First-principles data

HSE gives tetragonal NaAcPb2S4 in I4/mmm, No. 139 a formation energy of -1.31 eV per atom.
PET-OMat-S (machine-learned potential) gives Ba$_{3}$Ag$_{8}$ in Immm a formation energy of -0.23 eV per atom.
DFT-LDA gives Sn$_{3}$Ge$_{2}$Si in I$\bar{4}$m2 (remark: doubtful: it includes the strain energy of another functional's geometry) a formation energy of 0.10 eV per atom.
HSE predicts that BaSr3Zn2 in C2/m (remark: doubtful: it includes the strain energy of another functional's geometry) has a formation energy of -0.10 eV per atom.
DFT-LDA gives K$_{4}$CdBi$_{2}$ in R$\bar{3}$m (remark: doubtful: it includes the strain energy of another functional's geometry) a formation energy of -0.37 eV per atom.
r²SCAN+SOC gives Sc$_{2}$Pd in Fd$\bar{3}$m a formation energy of -0.69 eV per atom.
HSE predicts that TiRu$_{3}$P$_{2}$ in Pmc2$_{1}$ (remark: doubtful: it includes the strain energy of another functional's geometry) has a formation energy of -0.98 eV per atom.
GGA-PBEsol gives A15 Nb$_{3}$Ga in Pm$\bar{3}$n a formation energy of -0.21 eV per atom.
WC predicts that Au$_{2}$AgIn$_{2}$ in Pmmn (remark: doubtful: it includes the strain energy of another functional's geometry) has a formation energy of -0.12 eV per atom.
DFT-LDA gives Cs2Tl3Cl5 in C2/m (remark: doubtful: it includes the strain energy of another functional's geometry) a formation energy of -1.47 eV per atom.
GGA-PBEsol gives Ce$_{4}$B$_{3}$C$_{5}$ in Pmm2 a formation energy of -0.32 eV per atom.
GGA-PBEsol predicts that La$_{3}$RhZn$_{3}$Ge$_{2}$ in P$\bar{6}$2m has a formation energy of -0.67 eV per atom.